Computed values

PbCu$_{16}$Hg$_8$Si$_7$Te$_{32}$ in P$\bar{4}$2m, (001) surface by DFT (r2SCAN) => surface formation energy 0.4 J m⁻²